First-principles data

## diamond cubic Si (Fd3̄m, #227), substitutional sulfur, net spin 0 μB at charge +2 and 1 μB at charge +1
HSE06 results
(+1/+2) level relative to the valence band maximum: 0.53 eV
(+1/+2) level's depth below the conduction band minimum: 0.61 eV
experimental value: Si (Fd-3m): defect level below the conduction band 0.3 eV (for S, double donor, first donor level, substitutional site), defect level below the conduction band 0.59 eV (for S, double donor, S+ to S2+, substitutional)